With DFT (PBEsol), we obtain for Y at the Σ9 (221)[1-10] symmetric tilt grain boundary in bcc Mo (one solute atom per 0.89 nm²) (remark: the same calculation in r2SCAN missed its lab check) a minimum segregation energy over all sites, relative to a substitutional site in bulk Mo (negative if bound) of -2.38 eV.